Calculated properties

r2SCAN predicts that an O atom (bonded to 2 In and 1 Ga at 1.82 to 2.16 Å) in amorphous-phase InGaZnO₄ (non-defective cell, melt-quench realization 2) (remark: such values missed their lab check; a learned potential made the glass) has an oxygen-17 quadrupolar coupling C_Q of 3.72 MHz and an electric-field-gradient (EFG) asymmetry η of 0.88.